First-principles data

compound, symmetry, system, functional, work function [eV]
LaAu2GaSn, P4/nmm, "(100) surface, 4.5 Å film", MS1, 3.62
Pt5Pd4, Immm, "(010) surface, 12.4 Å film", PBEsol, 5.28
monoclinic AuAsTe(010) slab, Cm, 10.0 Å film, PBEsol, 4.74
Sc2PtPd, -, "(110) film, about 9 Å thick, with Ni for the outermost Pd", mBEEF, 3.63